{"formula": "monoclinic Sn2GaIn6", "sg": "C2/m", "xc": "DFT-PBEsol", "lattice parameter a [angstrom]": 12.85, "lattice constant b [angstrom]": 3.459, "cell length c [angstrom]": 10.46, "D_calc [g/cm³]": 7.365, "mean nearest-neighbour (NN) spacing [angstrom]": 3.131, "lattice parameter β (conventional cell) [deg]": 104.9}
{"formula": "tetragonal CoFeLaB2", "sg": "I-4m2", "xc": "DFT-r2SCAN", "lattice parameter a [angstrom]": 3.655, "cell length c [angstrom]": 10.03, "D_calc [g/cm³]": 6.824, "mean nearest-neighbour (NN) spacing [angstrom]": 2.198, "Co–neighbour distance averaged over the 4 closest atoms [angstrom]": 1.972}
{"formula": "Ga2Ag2MgSr", "case": "(10-10)-cut slab, slab thickness of about 12 Å", "xc": "DFT-PBEsol", "lattice parameter a [angstrom]": 4.483, "lattice constant b [angstrom]": 7.382, "mean nearest-neighbour (NN) spacing [angstrom]": 2.748, "z_max − z_min of the atomic positions [angstrom]": 10.33}
{"formula": "orthorhombic Ta2O5", "sg": "Pbam", "xc": "DFT-r2SCAN", "lattice parameter a [angstrom]": 5.639, "lattice constant b [angstrom]": 12.03, "cell length c [angstrom]": 3.569}
{"formula": "cubic Al2Ta3C", "sg": "P4_132", "case": "Mo_Ta center, 1/12 substitution", "xc": "DFT-r2SCAN", "lattice parameter a [angstrom]": 7.041, "average distance from the dopant site to its 2 nearest neighbors [angstrom]": 2.184, "atomic volume change ΔΩ/Ω0 [%]": -0.745}
{"formula": "tetragonal CoLaC", "sg": "P4_2/mmc", "case": "Zr_La center, 1/8 substitution", "xc": "DFT-PBEsol", "lattice parameter a [angstrom]": 3.607, "cell length c [angstrom]": 7.435, "average distance from the dopant site to its 4 nearest neighbors [angstrom]": 2.400, "atomic volume change ΔΩ/Ω0 [%]": -3.303}
{"formula": "tetragonal Al2Rh4FeMn", "sg": "P4/mmm", "case": "Ag_Rh center, 1/16 substitution", "xc": "DFT-r2SCAN", "lattice parameter a [angstrom]": 4.250, "cell length c [angstrom]": 6.009, "average distance from the dopant site to its 8 nearest neighbors [angstrom]": 2.653, "atomic volume change ΔΩ/Ω0 [%]": 1.003}
{"formula": "rhombohedral NaBS2", "sg": "R-3c", "case": "As_S center (2-fold site), 1/24 substitution", "xc": "DFT-HSE06", "lattice parameter a [angstrom]": 15.26, "cell length c [angstrom]": 7.559, "average distance from the dopant site to its 2 nearest neighbors [angstrom]": 2.006, "atomic volume change ΔΩ/Ω0 [%]": 0.843}